Calculated properties

Al<sub>2</sub>O<sub>3</sub>-on-In<sub>0.5</sub>Ga<sub>0.5</sub>As heterostructure with (110) substrate orientation, O atom (bonded to 4 Al at 1.82 to 2.03 Å; 2.8 Å into the amorphous Al2O3 from the interface) in a stack | PBEsol ΔSCF on HSE06 geometries (remark: atoms' shifts narrowly missed their lab check; one small model of the interface; the alloy is an ordered stand-in) | ΔBE(O 1s) vs. the amorphous Al<sub>2</sub>O<sub>3</sub> interior mean: 0.02 eV | initial-state (IS) term of the O 1s core-level shift (CLS) with the mean line inside the amorphous Al<sub>2</sub>O<sub>3</sub> taken as zero: 0.42 eV | ΔBE(O 1s) from final-state screening (vs. a-Al<sub>2</sub>O<sub>3</sub> interior average): -0.40 eV
amorphous oxide with a metal composition of In:Ga:Zn = 4:2:3, O atom (neighbours Ga at 1.81 Å (which has 4 O), Ga at 1.87 Å (4 O), Ga at 1.91 Å (4 O); 2.42 Å from the defect) at an O vacancy (charge +2; the missing O was bonded to 2 In and 2 Ga; nearest metals Ga at 2.3 Å, In at 2.3 Å, Ga at 2.6 Å, In at 2.6 Å and In at 3.4 Å) | HSE06 ΔSCF on r2SCAN geometries (remark: not checked against measurements; a learned potential made the glass; without the cell's charged background, about 0.2 eV higher per unit of positive charge) | O 1s XPS binding energy shift vs. the mean over O atoms in the defect-free film: 1.54 eV
bare Ru(0001), O atom (bonded to C, and to 2 Ru of the surface) of intact adsorbed MeCHO, coverage 0.99 per nm² | r2SCAN ΔSCF on r2SCAN+rVV10 geometries (remark: not checked against measurements; at best metastable, as a reacted form is lower) | core-level O 1s binding-energy shift (relative to O bonded to C in gaseous MeCHO, after adding the adsorbate-free surface's work function): -2.48 eV | initial-state part of the O 1s shift (relative to O bonded to C in gaseous MeCHO, after adding the adsorbate-free surface's work function): 2.00 eV | final-state (screening) part of the O 1s shift (relative to O bonded to C in gaseous MeCHO, after adding the adsorbate-free surface's work function): -4.48 eV
amorphous In-Zn-O with In:Zn = 2:1, O atom (of those within 4 Å) whose 1s level changes most at interstitial H (charge -1) | r2SCAN ΔSCF (remark: not checked against measurements; a learned potential made the glass; without the cell's charged background, about 0.2 eV higher per unit of positive charge; some sites aren't minima in HSE06; most sites probably have a lower form) | ΔE<sub>B</sub>(O 1s) relative to the O average in the defect-free film (mean of 8 sites): -0.21 eV | O 1s core-level binding energy shift relative to the O average in the defect-free film (minimum over 8 sites): -0.56 eV | maximum ΔE<sub>B</sub>(O 1s) over 8 sites, referenced to the mean for O in the defect-free film: 0.09 eV
O-enriched TiN(001)/monoclinic HfO<sub>2</sub>(010)/TiN(001) heterostructure (O excess of 3.7 nm⁻²), O atom (bonded to 2 Hf at 2.08 to 2.14 Å and 1 Ti at 2.08 Å; 2.5 Å from the defect's centre; 2.0 Å into the monoclinic HfO2(010) from the electrode's outer plane) at an O vacancy (2.0 Å into the monoclinic HfO2(010) from the electrode's outer plane) in a stack | PBEsol ΔSCF on r2SCAN geometries (remark: atoms' shifts narrowly missed their lab check; one small model of the interface; a lower structure may be missing; the shift's zero is unsure by a few tenths of an eV) | O 1s XPS chemical shift relative to the average binding energy 3–5.5 Å from the metal electrode in defect-free monoclinic HfO<sub>2</sub>(010): -0.43 eV | initial-state part of the O 1s XPS chemical shift, measured from the mean line position 3–5.5 Å away from the metal in (010)-oriented monoclinic HfO<sub>2</sub> with the defect absent: 0.16 eV | final-state contribution to the O 1s core-level shift relative to the average line 3 to 5.5 Å from the metal in defect-free monoclinic HfO<sub>2</sub>(010): -0.59 eV
amorphous oxide with a metal composition of In:Ga:Zn = 5:1:6, O atom (of those within 4 Å) whose 1s level changes most at an O vacancy holding two H (charge 0) | HSE06 ΔSCF on r2SCAN geometries (remark: not checked against measurements; a learned potential made the glass; some sites include a lasting rearrangement of the glass) | ΔE<sub>B</sub>(O 1s) relative to the O average in the defect-free film (mean of 4 sites): -0.21 eV | O 1s core-level binding energy shift relative to the O average in the defect-free film (minimum over 4 sites): -0.48 eV | maximum ΔE<sub>B</sub>(O 1s) over 4 sites, referenced to the mean for O in the defect-free film: 0.07 eV | 1σ scatter in ΔE<sub>B</sub>(O 1s) over 4 sites: 0.25 eV
SiO<sub>2</sub>/Si(001) stack (structure 3), O atom (bonded to 2 Si at 1.61 to 1.68 Å with an angle of 131°; 3.1 Å from the defect's centre; 1.5 Å into the amorphous SiO2 from the interface) at a Si dangling bond (backed by three Si, a centre of the Pb family) (charge -1; 0.7 Å into the Si from the interface) in a stack | r2SCAN ΔSCF on HSE06 geometries (remark: atoms' shifts narrowly missed their lab check; one small model of the interface) | ΔE<sub>B</sub>(O 1s) relative to the same atom in the defect-free system: -0.69 eV
zinc blende GaAs (F-43m), oxygen–hydrogen complex (O<sub>As</sub>–H<sub>i</sub>), charge 0, atom: O with 3 Ga at 1.99 Å, part of the defect | HSE06 ΔSCF on r2SCAN geometries (remark: such values missed their lab check; one k-point can split like atoms by about 0.3 eV) | ΔE<sub>B</sub>(O 1s) relative to O_As (q = +1): -0.48 eV
a-InGaZnO<sub>4</sub> at a low density of 5.24 g/cm³, O atom (neighbours Ga at 1.85 Å (which has 4 O), Zn at 2.10 Å (4 O), In at 2.22 Å (5 O), In at 2.25 Å (5 O)), quenched structure 7, no defects | r2SCAN ΔSCF (remark: not checked against measurements; a learned potential made the glass) | O 1s XPS binding energy shift vs. the mean over O atoms in the defect-free film: -0.06 eV
amorphous oxide with a metal composition of In:Ga:Zn = 2:2:1, O atom (neighbours Zn at 1.95 Å (which has 4 O), In at 2.11 Å (5 O), In at 2.16 Å (6 O), In at 2.24 Å (6 O)), quenched structure 3, no defects | LAK ΔSCF on r2SCAN geometries (remark: not checked against measurements; a learned potential made the glass) | O 1s XPS binding energy shift vs. the mean over O atoms in the defect-free film: 0.16 eV
amorphous oxide with a metal composition of In:Ga:Zn = 3:1:2, O atom (of a hydroxyl; neighbours Ga at 1.91 Å (which has 5 O), Zn at 2.02 Å (4 O); H at 0.989 Å; 0.99 Å from the defect) at interstitial H (charge -1; as a hydroxyl; nearest metals Zn at 2.3 Å, Ga at 2.4 Å, Zn at 2.7 Å, In at 2.8 Å and Ga at 2.8 Å) | r2SCAN ΔSCF (remark: a learned potential made the glass; it may ionize in a larger cell; metals trap two of the electrons, and in HSE06 such forms are almost never as stable as charge +1; includes a lasting rearrangement of the glass; without the cell's charged background, about 0.2 eV higher per unit of positive charge) | O 1s XPS binding energy shift vs. the mean over O atoms in the defect-free film: 1.20 eV
amorphous In-Ga-Zn oxide (In:Ga:Zn = 2:1:3), O atom (of a hydroxyl; neighbours Zn at 2.07 Å (which has 5 O), In at 2.23 Å (6 O), In at 2.30 Å (6 O); H at 0.986 Å; 0.99 Å from the defect) at interstitial H (charge +1; as a hydroxyl; nearest metals In at 2.3 Å, Zn at 2.5 Å, In at 2.6 Å, Zn at 3.0 Å and In at 3.1 Å) | LAK ΔSCF on r2SCAN geometries (remark: a learned potential made the glass; without the cell's charged background, about 0.2 eV higher per unit of positive charge) | O 1s XPS binding energy shift vs. the mean over O atoms in the defect-free film: 1.15 eV
bare RuAl (110) substrate, O atom (in CO; bonded to C) of reacted Mo(CO)6 (split into C5MoO5 (on Al and Ru) and CO (on Al and Ru)), surface coverage 1.00 nm⁻² | RPBE ΔSCF on r2SCAN+rVV10 geometries (remark: not checked against measurements; other products may be lower) | chemical shift ΔE<sub>b</sub> of the O 1s photoelectron line against C-bonded O in Mo hexacarbonyl vapour, on adding the substrate's work function before adsorption: -4.24 eV
α-quartz SiO<sub>2</sub>, silver in an interstitial position (Ag<sub>i</sub>), charge +1, atom: O with 2 Si at 1.65 Å and 1 Ag at 2.23 Å, 2.2 Å from the defect | PBEsol ΔSCF on r2SCAN geometries (remark: such values missed their lab check) | O 1s core-level shift (CLS) referenced to the ideal bulk crystal: 1.33 eV
monoclinic ZrO2 (P21/c), W on Zr's site, charge +2, atom: O with 1 W at 1.87 Å and 2 Zr at 2.23 to 2.29 Å, 1.9 Å from the defect | HSE06 ΔSCF on r2SCAN geometries (remark: such values missed their lab check) | O 1s BE shift referenced to the same crystallographic site in the pristine host: 1.39 eV | ΔE<sub>B</sub>(O 1s) relative to the perfect-crystal O site average: 1.14 eV
amorphous In-Ga-O with In:Ga = 1:1, O atom (neighbours Ga at 1.87 Å (which has 4 O), In at 2.04 Å (4 O), In at 2.20 Å (4 O); 2.53 Å from the defect) at an O vacancy (charge 0; the missing O was bonded to 3 In; nearest metals In at 1.8 Å, In at 2.0 Å, In at 2.0 Å, Ga at 3.2 Å and In at 3.6 Å) | LAK ΔSCF on r2SCAN geometries (remark: not checked against measurements; a learned potential made the glass) | O 1s XPS binding energy shift vs. the mean over O atoms in the defect-free film: -0.31 eV